{"compound": "LuNaO2", "space_group": "#15", "method": "HSE", "calculated lowest direct bandgap [eV]": 5.60}
{"compound": "ThLiGe", "space_group": "#139", "method": "r²SCAN", "formation energy [eV atom⁻¹]": -0.58}
{"compound": "BaSO4", "space_group": "Pnma", "method": "r²SCAN", "calculated lowest direct bandgap [eV]": 7.06}
{"compound": "BeBaP2O7", "space_group": "#5", "method": "DD-RSH-CAM with spin-orbit coupling", "calculated energy by which the lowest direct gap exceeds the band gap with the DD-RSH-CAM functional [eV]": 0.26}